First-principles data

W (110), bare, reaction C8H18O3P* → C8H18O2P* + O* at a full inhibitor layer of octylphosphonic acid (bound by OctPO3H2 → PC8H18O3* + ½ H2; 5.4 per nm²), 1.48 nm² surface unit cell by r2SCAN+rVV10 (remark: an unconfirmed saddle; the saddle covers only part of the step) -> dTS(P–O) of the bond cleaved in the reaction 1.61 Å, lower bound on the magnitude of the imaginary vibrational frequency at the transition state 162 cm^-1